First-principles data

Na4P2S7 in C2 by r²SCAN+rVV10 -> formation enthalpy -0.9 eV per atom
Cu3 Mg3 Pd4 Pt2 in P-4m2, #115, without spin polarization by DFT (r2SCAN) -> ρ_calc 10.50 g/cm3, atomization energy per atom 4.22 eV per atom, density of states at the Fermi level 0.21 per eV per atom
Ge1 O6 Te1 Tl2 in P-31c, #163, without spin polarization by r²SCAN+rVV10 -> formation enthalpy -1.3 eV per atom
O6 Sr1 U1 V2 in Pmn21, #31 by the learned potential PET-OMATPES, at its own relaxed structure and not DFT's -> volume V after geometry optimisation with a machine-learned force field 11.84 Å3/atom, MLIP formation energy (MLIP-relaxed structures) -3.052 eV per atom, ΔE_MLIP vs. competing phases (all phases MLIP-relaxed) 17 meV atom⁻¹
Cr1 Mg1 Mn2 Se4 in I222, #23 by DFT (PBE) -> maximum magnetic moment on an individual atom 3.97 μB, net magnetization 0.00 T, Fermi-level spin polarization magnitude 0.0 %, energy by which FM order is favored over the best competing order -134 meV per magnetic atom
lithium metaborate (LiBO2) in R3, #146 by DFT (r2SCAN) -> ρ_calc 1.86 g/cm3, decomposition energy ΔEd (compound minus competing phases) 77 meV atom⁻¹, atomization energy per atom 5.85 eV per atom [measured: LiBO2 (phase not stated): density 2.18 g/cm³ (298 K, monoclinic)]
Y2ZrGe2 in P4/mbm by DFT (r2SCAN) -> average volume per atom 23 Å3/atom
Cs2 Na1 O6 Os1 in Fmm2, #42 by DFT (r2SCAN) -> average volume per atom 17 Å3/atom
Ga3 Ir4 Sc1 in Im-3m, #229 by DFT (r2SCAN) -> net magnetization 0.0 Bohr magnetons per atom
Co2 Nb3 Si1 in Fd-3m, #227 by DFT (r2SCAN) -> formation enthalpy -0.3 eV per atom
F6 K1 Ni1 in R-3m, #166 by r²SCAN+U -> net magnetization 0.1 Bohr magnetons per atom
KCuCdS2 in I-4m2 by DFT (r2SCAN) -> calculated band gap 1.2 eV